{"compound": "ordered SnS1.5Te0.25Se0.25", "space_group": "Pm", "system": "on the lattice of W4S6TeSe", "method": "r2SCAN+rVV10", "computed E_gap [eV]": 0.00}
{"compound": "ZnNb5", "space_group": "P4/mmm", "method": "WC", "atomic volume [Å^3/atom]": 17.2}
{"compound": "InHf2P", "space_group": "P63/mmc", "system": "-0.75% biaxial strain in the (0001) plane", "method": "DFT (PBEsol)", "atomic volume [Å^3/atom]": 20.0}
{"compound": "NiPd2", "space_group": "P-3m1", "method": "r2SCAN+rVV10", "atomic volume [Å^3/atom]": 13.6}
{"compound": "PdCo3SiGe3", "space_group": "Cm", "method": "DFT (r2SCAN)", "ΔE_f [eV atom⁻¹]": -0.12}
{"compound": "AlCuSSe", "space_group": "I212121", "system": "+3% biaxial strain in the (010) plane, other dimensions held", "method": "hybrid DFT (HSE06)", "nearest-neighbor distance averaged over all atoms [Å]": 2.361, "min. Cu–1NN distance [Å]": 2.402, "largest Cu–ligand distance in the first coordination shell [Å]": 2.505}
{"compound": "Cs2GeClBr3", "space_group": "Immm", "system": "-3% biaxial strain in the (001) plane, other dimensions held", "method": "SCAN", "electron effective mass m* [m₀]": 0.16}
{"compound": "CdSnP2 (cadmium tin diphosphide)", "space_group": "P-4m2", "method": "BLYP", "atomic volume [Å^3/atom]": 28.1}
{"compound": "NbBi2SrO6", "space_group": "R3", "method": "SevenNet-0 (machine-learned potential)", "remark": "doubtful: it relaxed to a cell whose proportions differ from the given one's by over 8%", "VRH shear modulus G [GPa]": 16.36, "VRH-averaged elastic modulus E [GPa]": 45.49, "stiffness matrix element C11 [GPa]": 105.8, "stiffness matrix element C12 [GPa]": 82.80, "stiffness matrix element C13 [GPa]": 48.06, "stiffness matrix element C33 [GPa]": 78.14}
{"compound": "Cu3NaS2", "space_group": "R-3m", "method": "DFT-LDA", "remark": "doubtful: it includes the strain energy of another functional's geometry", "ΔE_f [eV atom⁻¹]": -0.35}
{"compound": "CoHgS2", "space_group": "R-3m", "method": "MACE-MPA-0 (machine-learned potential)", "remark": "doubtful: it relaxed to a cell whose proportions differ from the given one's by over 8%", "ΔE_f [eV atom⁻¹]": -0.24}
{"compound": "Mo2Ta2ZrC5", "space_group": "C2/m", "method": "PET-OMat-S (machine-learned potential)", "bulk modulus B [GPa]": 272}
{"compound": "Mo13V3", "space_group": "Amm2", "method": "DFT (r2SCAN)", "density of states within about 0.4 eV of the Fermi energy [states/eV per atom]": 0.534}
{"compound": "SrHOF", "space_group": "P63mc", "system": "+3% shear strain between [1-100] and [11-20]", "method": "revM06", "computed lowest direct band-gap energy E_dir [eV]": 8.213}
{"compound": "ordered Ta0.2Nb0.8Ru", "space_group": "P2/m", "method": "vdW-DF-cx", "computed E_gap [eV]": 0.00}
{"compound": "WCr2PtC", "space_group": "P4/mmm", "system": "+0.5% biaxial strain in the (001) plane", "method": "hybrid DFT (HSE06)", "total magnetic moment per atom [μB/atom]": 0.00}
{"compound": "MnLaSbO6", "space_group": "P312", "system": "+2% biaxial strain in the (0001) plane", "method": "HISS", "total magnetic moment per atom [μB/atom]": 0.33}
{"compound": "BiSn4Ca2Sb3", "space_group": "Pm", "system": "at 4 GPa", "method": "BLYP", "remark": "doubtful", "density of states within about 0.2 eV of the Fermi energy [states/eV per atom]": 0.371}
{"compound": "TaCa3O6", "space_group": "C2/m", "system": "+4.5% biaxial strain in the (100) plane", "method": "DFT (r2SCAN)", "largest Ca–ligand distance in the first coordination shell [Å]": 2.455, "strain along the (100) plane normal [%]": -4.072}
{"compound": "hexagonal cesium nickel trifluoride", "space_group": "P63/mmc", "system": "spins alternating (0001) planes", "method": "MGGAC", "total magnetic moment per atom [μB/atom]": 0.00, "experiment": "CsNiF3 (phase not stated): saturation moment per atom = 0.12 μB (4.2 K, not the form ordering near 2.7 K)"}
{"compound": "CsSe3", "space_group": "P-1", "system": "+2.4% uniaxial strain along [001], other dimensions held", "method": "DFT (PBEsol)", "hole eff. mass (directional harmonic avg.) [m₀]": 1.940}
{"compound": "Ag6Au2V", "space_group": "C2/m", "method": "MACE-MPA-0 (machine-learned potential)", "remark": "not the ground state", "bulk modulus B [GPa]": 90}
{"compound": "MoZrSi", "space_group": "P-62m", "method": "AM05", "remark": "doubtful: it includes the strain energy of another functional's geometry", "ΔE_f [eV atom⁻¹]": -0.70}
{"compound": "RhAuGeS4", "space_group": "Imma", "method": "WC", "atomic volume [Å^3/atom]": 18.4}